Simulation summary

compound & symmetry & system & measured & theory & remark & result \\
\hline
Sr2YAgSe4 & P2/m, monoclinic & - & - & LDA & - & formation enthalpy -1.60 eV/atom \\
Hf3ZrPb8 & Cm, monoclinic & - & - & PBEsol & - & average distance from Zr to its 12 nearest neighbors 3.292 Å; average distance from Hf to its 12 nearest neighbors 3.289 Å \\
CsCuC2 & P4/mmm, tetragonal & - & - & AFQMC & - & E_coh 4.664 eV/atom \\
tetragonal YNbO4 & - & +1.5% uniaxial strain along [001], other dimensions held & unstrained YNbO4 (C2/c): band gap = 4.1 eV & DD-RSH-CAM+SOC & - & calculated band gap 6.79 eV \\
InNiSb & F-43m, cubic & - & - & PBEsol & - & min. optical phonon freq. at Γ (imag. as negative) 142.9 cm-1; λ 0.247; electron mean free path (EMFP) at 300 K 12.91 nm \\
MnPtNi4 & Cmmm, orthorhombic & - & - & HSE06 & without LO-TO splitting & highest phonon wavenumber at q = 0 (without LO–TO splitting) 253 cm-1 \\
RbAlPH & P6_3mc, hexagonal & - & - & AM05 & - & formation enthalpy -0.48 eV/atom \\
Al5P4Sb & I-4 & - & - & PBEsol & - & formation enthalpy -0.46 eV/atom \\